Sr2ZnSnN in P2_1/m, #11 by r²SCAN+rVV10 -> 2p-projected electron count per N site in the occupied bands 4.8, nitrogen 2p band centre (filled states only, Fermi level at zero) -1.71 eV
LiCrF4 in P21/c by r²SCAN+U -> minimum chromium–fluorine bond distance d_min 1.88 Å, minimum lithium–fluorine bond distance d_min 2.01 Å
PdGaSn in Pnma, #62 by r²SCAN -> volume-normalized absorption cross section of a small nanosphere in water (400–700 nm) 13 μm²/μm³, volume-normalized absorption cross section of a small nanosphere in water (700–1350 nm) 4.2 μm²/μm³
Y5NiZn4 in P4/mmm, #123 by r²SCAN -> reflectance (λ = 450 nm) 45 %, reflectance (λ = 550 nm) 46 %, reflectance (λ = 633 nm) 47 %, reflectance (λ = 650 nm) 47 %